* hexagonal Hf3Pd2Al3 (P-62m): rev-vdW-DF2 (remark: doubtful: it includes the strain energy of another functional's geometry) formation energy per atom -0.55 eV per atom